Computed values

HSE gives Nb_Hf–F_i in monoclinic HfO2 (charge -2, spin 1, about C1 symmetry, nucleus: Hf with 7 O at 2.00 to 2.32 Å, 3.8 Å from the atom with the most spin) (remark: hardly checked against measurements for such a metal; the isotropic part lacks core polarization) a ¹⁷⁷Hf Fermi contact hyperfine interaction of 4.89 MHz and a dipolar ¹⁷⁷Hf hyperfine coupling constant T (A∥ = a_iso + 2T) of 0.32 MHz.